ErPdSn (P-62m): theory against experiment

Lattice constant a
- experiment: 7.43 Å (Fe2P type)
- calculated, GGA-PBEsol: 7.534 Å

Lattice constant c
- experiment: 3.94 Å (Fe2P type)
- calculated, GGA-PBEsol: 3.86 Å